Ga3Al2Bi4Sb (P1)
functional: r2SCAN+D4
formation energy: -0.03 eV per atom

Ti2NbCu6 (P6/mmm)
functional: PET-MAD-S 1.6 (machine-learned potential)
lowest optical phonon at the zone centre (negative if imaginary): 16.92 cm⁻¹